Calculated properties

α-Al2O3 (R-3c), La on Al's site next to interstitial H, charge 0, spin 1/2, about C1 symmetry / r²SCAN on HSE06 geometries (remark: this charge is never the stable one) / summed spin population Σρ(Al) 0.02 electrons / summed spin population Σρ(H) 0.65 electrons / summed spin population Σρ(La) 0.00 electrons / summed spin population Σρ(O) 0.33 electrons
non-crystalline In–Ga–Zn oxide with [In]:[Ga]:[Zn] = 10:1:1, O atom (bonded to 2 In and 2 Zn at 2.01 to 2.19 Å), defect-free, melt-quenched sample 5 / HSE06 on r²SCAN geometries (remark: such values missed their lab check; a learned potential made the glass) / ¹⁷O C_Q -3.44 MHz
diffusion of the pair of substitutional S and a vacancy on Si sites along the Σ5 (210)[001] symmetric tilt grain boundary in fluorite NiSi2 / DFT (r2SCAN) (remark: not checked against measurements) / defect segregation energy with respect to bulk NiSi2 (negative = bound) -0.99 eV
cyclo[CH2CH2CH2CH2CH2CH2CH2CH]* → cyclo[CH2CH2CH2CH2CH2CH2CHCH]* + H* step on η2-CuAl(001) (Al/Cu termination, axes b < c < a) / optB88-vdW//rev-vdW-DF2 (remark: the same calculation in rev-vdW-DF2 missed its lab check) / E_a from the adsorbed reactant 1.03 eV
solution-phase oxidation of the Ge-Ge linkage of GeH(GeH3)2-GeH3 (a molecular cluster representing germanium) by H2O2 together with HF in water, one-step oxidation by 1 molar preassociated etchant with 3 added explicit waters / LC-ωPBE-D3(BJ)/SMD//B3LYP-D4 (remark: this method missed its lab check; the change with temperature is unreliable; B3LYP-D4 and ωB97M-V disagree, so the saddle may be misplaced; ωB97M-V's barriers for Ge and SiGe are far above those from measured etch rates) / lg(k/s⁻¹) per bond from Eyring theory at 80 °C and c(preassociated etchant) = 1 mol/L -15.9
amorphous In-Ga-Zn oxide (In:Ga:Zn = 1:2:1), Zn atom (bonded to 5 O; 3.38 Å from the defect) at an O vacancy (charge +2; the missing O was bonded to 1 In, 2 Ga and 1 Zn; nearest metals In at 2.2 Å, Ga at 2.3 Å, Ga at 2.3 Å, Zn at 2.4 Å and Ga at 3.2 Å) / DFT (r2SCAN) (remark: such values missed their lab check; a learned potential made the glass; includes a lasting rearrangement of the glass) / electric quadrupole interaction constant C_Q(⁶⁷Zn) -7.5 MHz / EFG tensor asymmetry 0.28
a-SiO2/ML-MoS2, Mo atom (bonded to 1 F at 2.20 Å and 5 S at 2.37 to 2.39 Å; bonded to the added F; 3.1 Å into the monolayer MoS2 from the other interface) at an S vacancy with added 2 F (charge 0; 0.8 Å into the monolayer MoS2 from the interface) in a stack / HSE06 on HSE06+D3(BJ) geometries (remark: one small model of the interface) / IAO partial charge on Mo in the ground state 0.54 e
InN, calcium replacing indium / DD-RSH-CAM (remark: a further charge may be stable; this method missed its lab check) / most positive thermodynamically stable charge state 0.00 e / lowest stable charge state q -1 e
gaseous GePhCl3, name: trichloro(phenyl)germane / G0W0@ωB97X-D3(BJ)//ωB97X-D3(BJ) / binding energy of occupied level 1, counted from the highest, with levels of like energy grouped 9.9 eV / binding energy of occupied level 2, counted from the highest, with levels of like energy grouped 11.4 eV / binding energy of occupied level 3, counted from the highest, with levels of like energy grouped 11.7 eV / binding energy of occupied level 4, counted from the highest, with levels of like energy grouped 11.9 eV / binding energy of occupied level 5, counted from the highest, with levels of like energy grouped 12.4 eV / binding energy of occupied level 6, counted from the highest, with levels of like energy grouped 12.9 eV
the gas-phase ligand exchange Cu(P(CH3)3)Cp + AlCl3 → Cu(P(CH3)3)Cl + AlCpCl2 / collision-limit rate theory on ωB97M-V//ωB97X-D3(BJ) (remark: not checked against measurements; no saddle was found, and the real rate may be far lower; the pair may be trapped as a complex) / log10 of an upper limit on the rate constant (cm³ molecule⁻¹ s⁻¹) at 100 °C in the high-pressure limit -9.8 / log10 of an upper limit on the rate constant (cm³ molecule⁻¹ s⁻¹) at 200 °C in the high-pressure limit -9.7 / log10 of an upper limit on the rate constant (cm³ molecule⁻¹ s⁻¹) at 300 °C in the high-pressure limit -9.7 / log10 of an upper limit on the rate constant (cm³ molecule⁻¹ s⁻¹) at 400 °C in the high-pressure limit -9.6
short-circuited Mo(110)/Hf0.5Zr0.5O2(001)/Mo(110) capacitor with a polar Pca2_1 film, 8 cation layers, chemically ordered alloy, +1% biaxial epitaxial strain, body-centered cubic Mo strained into lattice match with the film, sharp-interface monodomain model, P relative to Fm-3m fluorite / r²SCAN+rVV10 (remark: this method missed its lab check; includes any change in the interface's bonding) / change in the interfacial barrier E_C − E_F on ferroelectric switching (P away from minus toward the electrode) 0.21 eV / screening length λ_eff 0.020 angstrom
ZnO(10-10) (wurtzite, clean surface), surface O atom (bonded to 3 Zn, and to Sn of the adsorbate; 0.1 Å below the adsorbate-free surface's top heavy atom) beside the adsorbed product of the step Sn(NMe2)4 → Sn(NMe2)3* + NMe2*, at a coverage of 0.75/nm² / PBEsol ΔSCF on r²SCAN+rVV10 geometries (remark: its lab check passed, but had no case like this; the product may have lower forms) / BE(O 1s) relative to E_vac of the surface prior to adsorption (single-line experimental calibration) 535.63 eV / O 1s core-level shift with respect to the substrate line 0.02 eV